{"formula": "ordered Sc₀.₆Al₀.₄N", "sg": "C2/m", "xc": "DFT-PBEsol", "volume per atom [Å³/atom]": 10.1}